First-principles data

When neutral antisite niobium on the hafnium sublattice in HfZr$_3$NbN$_5$ (space group I4mm, No. 107) (50-atom cell) is calculated with r2SCAN (remark: doubtful: the cells may differ in a second way, such as a distortion that only some of them made, so their differences needn't come from the stated change), the electronic density of states near the Fermi level (within about 0.4 eV) is 0.320 states/eV per atom.
We ran LDA on In substituting for Sn in ZnSnBi2 (space group I-42d) (1 in 8) and found that its electronic density of states near the Fermi level (within about 0.4 eV) is 0.190 states/eV per atom.
When Hf$_3$TiS$_5$Se$_3$ (space group Cm, No. 8) is calculated with r2SCAN+D3(BJ), the harmonic mean of the directional hole effective masses is 0.380 m₀.
We ran r2SCAN on Zr2NbSi2 (space group P4/mbm) and found that its electronic density of states near the Fermi level (within about 0.2 eV) is 0.398 states/eV per atom.
When a 2D form of NbFeS$_5$ (space group P2$_1$/m, No. 11) (1 layer) is calculated with rVV10, the cleavage energy E$_{cl}$ is 0.45 J m-2.
We ran r2SCAN on PbGeO$_4$ (space group Pnc2, No. 30) and found that its effective mass of electrons is 0.14 m₀.
We ran PBEsol+DMFT on Cr substituting for Mg in zinc-blende MgSe (space group F-43m) (12.5% Cr) and found that its largest persistent d-electron local moment in the paramagnet is 3.919 μ_B and its maximum short-time (τ = 0) d-shell moment is 3.975 μ_B.
When FrMnO$_6$At (space group P312, No. 149) is calculated with r2SCAN+rVV10 (remark: not the ground state), the theoretical largest E$_g$ near the Fermi energy is 0.789 eV and the theoretical electronic gap between occupied and empty levels is 0.603 eV.
We ran PBE0@PBE on a (110)-oriented surface of hafnon (HfSiO$_4$) (7.0 Å film) and found that its ionization potential (IP) is 9.51 eV.
We ran PBEsol on a thin film exposing the (001) face of CmAs (about 12 Å thick, with Y for the outermost Cm) and found that its magnetization M is 1.75 μ_B/atom.
When Si substituting for C in V3GaC (space group Cmcm) (1 in 6) is calculated with r2SCAN, the unit cell dimension a is 3.086 Å, the lattice constant b is 9.966 Å, the lattice parameter c is 8.067 Å, the average of the 6 shortest interatomic distances from the doping site is 2.252 Å and the relative change in mean atomic volume is 3.407 %.
We ran r2SCAN+rVV10 on a (110)-oriented RbCl$_2$F surface (space group P4/mmm, No. 123) (8.4 Å film) and found that its ionization potential (IP) is 6.41 eV.
When B1 InN is calculated with HSE06, the theoretical largest E$_g$ near the Fermi energy is 0.991 eV and the theoretical electronic gap between occupied and empty levels is 0.991 eV. In experiments on InN (phase not stated), the band gap is 0.7 eV (298 K, low doping, approximate).
When an antimony-on-selenium substitution in BSeS (space group P$\bar{1}$, No. 2) (1 in 12) is calculated with HSE06+D3(BJ), the energy of substitution is 1.37 eV.
We ran HSE06 on a neutral Ge vacancy (site 3 of 5) in Ge15Si (space group Fmm2) (32-atom cell, Ge-rich) (remark: doubtful: it includes the strain energy of another functional's geometry) and found that its energy of formation is 3.38 eV.
When Hg substituting for Ga (next to 3 P and 1 Sb) in Ga2Al2P3Sb (space group Pm) (1 in 8) is calculated with PBEsol+D3(BJ) (remark: doubtful: it includes the strain energy of another functional's geometry), the energy of substitution is 1.39 eV.